{"formula": "gas-phase reaction Hf(NH2)(OMe)3 → Hf(NH2)(OMe)2 + OMe", "xc": "a collision-limit estimate on ωB97M(2)//PBE0-D3(BJ)", "remark": "not checked against measurements", "log10(k∞,max/s⁻¹) at 200 °C": -35.0, "log10(k∞,max/s⁻¹) at 300 °C": -25.5, "log10(k∞,max/s⁻¹) at 400 °C": -18.9}
{"formula": "the gas-phase reaction BMe2(NEt2) → BMe2 + NEt2", "xc": "a collision-limit estimate on r2SCAN-D4//PBE0-D3(BJ)", "remark": "not checked against measurements", "log10(k∞,max/s⁻¹) at 200 °C": -31.7, "log10(k∞,max/s⁻¹) at 300 °C": -22.6, "log10(k∞,max/s⁻¹) at 400 °C": -16.2}
{"formula": "the gas-phase reaction Pd(allyl)(hfac) → Pd(hfac) + allyl", "case": "hfac: hexafluoroacetylacetonato", "xc": "a collision-limit estimate on CCSD(T)//PBE0-D3(BJ)", "remark": "not checked against measurements; the program warned about an electronic state", "log10(k∞,max/s⁻¹) at 200 °C": -14.8, "log10(k∞,max/s⁻¹) at 300 °C": -8.7, "log10(k∞,max/s⁻¹) at 400 °C": -4.4}
{"formula": "the gas-phase reaction AlI2 → AlI + I", "xc": "a collision-limit estimate on PBE0-D3(BJ)", "remark": "not checked against measurements", "log10(k∞,max/s⁻¹) at 200 °C": -4.4, "log10(k∞,max/s⁻¹) at 300 °C": -1.0, "log10(k∞,max/s⁻¹) at 400 °C": 1.4}
{"formula": "gas-phase reaction VO(OH)3 → VO(OH)2 + OH", "xc": "a collision-limit estimate on ωB97M(2)//PBE0-D3(BJ)", "remark": "not checked against measurements", "log10(k∞,max/s⁻¹) at 200 °C": -26.7, "log10(k∞,max/s⁻¹) at 300 °C": -18.8, "log10(k∞,max/s⁻¹) at 400 °C": -13.3}
{"formula": "gas-phase reaction B(NH2)2(NMe2) → B(NH2)2 + NMe2", "xc": "a collision-limit estimate on ωB97M(2)//PBE0-D3(BJ)", "remark": "not checked against measurements", "log10(k∞,max/s⁻¹) at 200 °C": -32.7, "log10(k∞,max/s⁻¹) at 300 °C": -23.7, "log10(k∞,max/s⁻¹) at 400 °C": -17.3}
{"formula": "gas-phase reaction Se(SiH3)2 → Se(SiH3) + SiH3", "xc": "a collision-limit estimate on CCSD(T)//PBE0-D3(BJ)", "remark": "not checked against measurements", "log10(k∞,max/s⁻¹) at 200 °C": -17.4, "log10(k∞,max/s⁻¹) at 300 °C": -11.2, "log10(k∞,max/s⁻¹) at 400 °C": -6.8}
{"formula": "gas-phase reaction NiCl2(tmeda) → NiCl(tmeda) + Cl", "case": "tmeda: tetramethylethylenediamine", "xc": "a collision-limit estimate on CCSD(T)//PBE0-D3(BJ)", "remark": "not checked against measurements", "log10(k∞,max/s⁻¹) at 200 °C": -20.5, "log10(k∞,max/s⁻¹) at 300 °C": -14.0, "log10(k∞,max/s⁻¹) at 400 °C": -9.4}
{"formula": "the gas-phase reaction ScCp2H → ScCp2 + H", "xc": "a collision-limit estimate on CCSD(T)//PBE0-D3(BJ)", "remark": "not checked against measurements", "log10(k∞,max/s⁻¹) at 200 °C": -15.9, "log10(k∞,max/s⁻¹) at 300 °C": -10.2, "log10(k∞,max/s⁻¹) at 400 °C": -6.3}
{"formula": "gas-phase reaction TiCpF3 → TiCpF2 + F", "xc": "a collision-limit estimate on ωB97M(2)//PBE0-D3(BJ)", "remark": "not checked against measurements", "log10(k∞,max/s⁻¹) at 200 °C": -38.4, "log10(k∞,max/s⁻¹) at 300 °C": -28.5, "log10(k∞,max/s⁻¹) at 400 °C": -21.5}
{"formula": "gas-phase reaction ZrH3 → ZrH2 + H", "xc": "a collision-limit estimate on PBE0-D3(BJ)", "remark": "not checked against measurements; a ground state's spin is unsure", "log10(k∞,max/s⁻¹) at 200 °C": -15.8, "log10(k∞,max/s⁻¹) at 300 °C": -10.2, "log10(k∞,max/s⁻¹) at 400 °C": -6.3}
{"formula": "gas-phase reaction Si(nBu)F3 → SiF3 + nBu", "xc": "a collision-limit estimate on CCSD(T)//PBE0-D3(BJ)", "remark": "not checked against measurements", "log10(k∞,max/s⁻¹) at 200 °C": -25.4, "log10(k∞,max/s⁻¹) at 300 °C": -17.5, "log10(k∞,max/s⁻¹) at 400 °C": -11.9}
{"formula": "gas-phase reaction Ti(vinyl)(OMe)3 → Ti(OMe)3 + vinyl", "xc": "a collision-limit estimate on CCSD(T)//PBE0-D3(BJ)", "remark": "not checked against measurements", "log10(k∞,max/s⁻¹) at 200 °C": -10.0, "log10(k∞,max/s⁻¹) at 300 °C": -4.7, "log10(k∞,max/s⁻¹) at 400 °C": -0.9}
{"formula": "the gas-phase reaction Ge(OEt)4 → Ge(OEt)3 + OEt", "xc": "a collision-limit estimate on r2SCAN-D4//PBE0-D3(BJ)", "remark": "not checked against measurements", "log10(k∞,max/s⁻¹) at 200 °C": -17.2, "log10(k∞,max/s⁻¹) at 300 °C": -10.5, "log10(k∞,max/s⁻¹) at 400 °C": -5.7}
{"formula": "the gas-phase reaction GeCl2(OH)2 → GeCl2(OH) + OH", "xc": "a collision-limit estimate on PBE0-D3(BJ)", "remark": "not checked against measurements", "log10(k∞,max/s⁻¹) at 200 °C": -25.7, "log10(k∞,max/s⁻¹) at 300 °C": -18.0, "log10(k∞,max/s⁻¹) at 400 °C": -12.6}
{"formula": "gas-phase reaction [GaH2Cl]2 → 2 GaH2Cl", "xc": "a collision-limit estimate on ωB97M(2)//PBE0-D3(BJ)", "remark": "not checked against measurements", "log10(k∞,max/s⁻¹) at 200 °C": 5.9, "log10(k∞,max/s⁻¹) at 300 °C": 8.0, "log10(k∞,max/s⁻¹) at 400 °C": 9.4}
{"formula": "gas-phase reaction PtMe2(tmeda) → PtMe2 + tmeda", "case": "tmeda: tetramethylethylenediamine", "xc": "a collision-limit estimate on ωB97M(2)//PBE0-D3(BJ)", "remark": "not checked against measurements", "log10(k∞,max/s⁻¹) at 200 °C": -5.9, "log10(k∞,max/s⁻¹) at 300 °C": -1.4, "log10(k∞,max/s⁻¹) at 400 °C": 1.8}
{"formula": "gas-phase reaction [AgH]2 → 2 AgH", "xc": "a collision-limit estimate on ωB97M(2)//PBE0-D3(BJ)", "remark": "not checked against measurements", "log10(k∞,max/s⁻¹) at 200 °C": 2.5, "log10(k∞,max/s⁻¹) at 300 °C": 4.7, "log10(k∞,max/s⁻¹) at 400 °C": 6.2}
{"formula": "the gas-phase reaction SnH3(NEt2) → SnH3 + NEt2", "xc": "a collision-limit estimate on CCSD(T)//PBE0-D3(BJ)", "remark": "not checked against measurements", "log10(k∞,max/s⁻¹) at 200 °C": -9.6, "log10(k∞,max/s⁻¹) at 300 °C": -4.7, "log10(k∞,max/s⁻¹) at 400 °C": -1.3}
{"formula": "the gas-phase reaction Ti(NMe2)3(NC4H8) → Ti(NMe2)3 + NC4H8", "case": "NC4H8: pyrrolidino", "xc": "a collision-limit estimate on r2SCAN-D4//PBE0-D3(BJ)", "remark": "not checked against measurements", "log10(k∞,max/s⁻¹) at 200 °C": -15.7, "log10(k∞,max/s⁻¹) at 300 °C": -9.5, "log10(k∞,max/s⁻¹) at 400 °C": -5.2}
{"formula": "gas-phase reaction SbMe2(NHtBu) → SbMe2 + NHtBu", "xc": "a collision-limit estimate on ωB97M(2)//PBE0-D3(BJ)", "remark": "not checked against measurements", "log10(k∞,max/s⁻¹) at 200 °C": -9.0, "log10(k∞,max/s⁻¹) at 300 °C": -4.0, "log10(k∞,max/s⁻¹) at 400 °C": -0.5}
{"formula": "the gas-phase reaction Cr(CO)6 → Cr(CO)5 + CO", "xc": "a collision-limit estimate on CCSD(T)//PBE0-D3(BJ)", "remark": "not checked against measurements", "log10(k∞,max/s⁻¹) at 200 °C": -0.6, "log10(k∞,max/s⁻¹) at 300 °C": 2.8, "log10(k∞,max/s⁻¹) at 400 °C": 5.2}
{"formula": "the gas-phase reaction Ni(dmp)2 → Ni(dmp) + dmp", "case": "dmp: 3-dimethylaminopropyl", "xc": "a collision-limit estimate on ωB97M(2)//PBE0-D3(BJ)", "remark": "not checked against measurements; far from the other functionals", "log10(k∞,max/s⁻¹) at 200 °C": -17.9, "log10(k∞,max/s⁻¹) at 300 °C": -10.8, "log10(k∞,max/s⁻¹) at 400 °C": -5.8}
{"formula": "the gas-phase reaction GeCl3(NHtBu) → GeCl3 + NHtBu", "xc": "a collision-limit estimate on ωB97M(2)//PBE0-D3(BJ)", "remark": "not checked against measurements", "log10(k∞,max/s⁻¹) at 200 °C": -17.7, "log10(k∞,max/s⁻¹) at 300 °C": -11.1, "log10(k∞,max/s⁻¹) at 400 °C": -6.4}
{"formula": "the gas-phase reaction Sn(NiPr2)4 → Sn(NiPr2)3 + NiPr2", "xc": "a collision-limit estimate on r2SCAN-D4//PBE0-D3(BJ)", "remark": "not checked against measurements", "log10(k∞,max/s⁻¹) at 200 °C": 5.8, "log10(k∞,max/s⁻¹) at 300 °C": 8.7, "log10(k∞,max/s⁻¹) at 400 °C": 10.6}
{"formula": "gas-phase reaction ZnMe(iBu) → ZnMe + iBu", "xc": "a collision-limit estimate on PBE0-D3(BJ)", "remark": "not checked against measurements", "log10(k∞,max/s⁻¹) at 200 °C": -11.8, "log10(k∞,max/s⁻¹) at 300 °C": -6.4, "log10(k∞,max/s⁻¹) at 400 °C": -2.6}
{"formula": "gas-phase reaction ScF3 → ScF2 + F", "xc": "a collision-limit estimate on ωB97M-V//PBE0-D3(BJ)", "remark": "not checked against measurements", "log10(k∞,max/s⁻¹) at 200 °C": -55.2, "log10(k∞,max/s⁻¹) at 300 °C": -42.6, "log10(k∞,max/s⁻¹) at 400 °C": -33.7}
{"formula": "gas-phase reaction GeHMe3 → GeMe3 + H", "xc": "a collision-limit estimate on ωB97M(2)//PBE0-D3(BJ)", "remark": "not checked against measurements", "log10(k∞,max/s⁻¹) at 200 °C": -22.9, "log10(k∞,max/s⁻¹) at 300 °C": -16.0, "log10(k∞,max/s⁻¹) at 400 °C": -11.1}
{"formula": "the gas-phase reaction TiCp2Et2 → TiCp2Et + Et", "xc": "a collision-limit estimate on ωB97M-V//PBE0-D3(BJ)", "remark": "not checked against measurements; unsure, as CCSD(T) disagrees", "log10(k∞,max/s⁻¹) at 200 °C": 4.9, "log10(k∞,max/s⁻¹) at 300 °C": 7.7, "log10(k∞,max/s⁻¹) at 400 °C": 9.6}
{"formula": "gas-phase reaction ZnCl(hmds) → ZnCl + hmds", "case": "hmds: bis(trimethylsilyl)amido", "xc": "a collision-limit estimate on r2SCAN-D4//PBE0-D3(BJ)", "remark": "not checked against measurements", "log10(k∞,max/s⁻¹) at 200 °C": -20.5, "log10(k∞,max/s⁻¹) at 300 °C": -13.5, "log10(k∞,max/s⁻¹) at 400 °C": -8.6}
{"formula": "gas-phase reaction GeHEt3 → GeEt3 + H", "xc": "a collision-limit estimate on ωB97M(2)//PBE0-D3(BJ)", "remark": "not checked against measurements", "log10(k∞,max/s⁻¹) at 200 °C": -22.8, "log10(k∞,max/s⁻¹) at 300 °C": -15.9, "log10(k∞,max/s⁻¹) at 400 °C": -11.0}
{"formula": "gas-phase reaction IrCp(C4H6) → Ir(C4H6) + Cp", "case": "C4H6: butadiene", "xc": "a collision-limit estimate on ωB97M-V//PBE0-D3(BJ)", "remark": "not checked against measurements", "log10(k∞,max/s⁻¹) at 200 °C": -37.5, "log10(k∞,max/s⁻¹) at 300 °C": -27.3, "log10(k∞,max/s⁻¹) at 400 °C": -20.1}